Computed values

P solute at the Σ9 (221)[1-10] STGB in fcc Cu, solute coverage of 1.3 nm⁻² | RPBE (remark: the same calculation in r2SCAN missed its lab check) | E<sub>seg</sub> at the most stable site (reference: most stable site in bulk Cu, negative = bound) -0.51 eV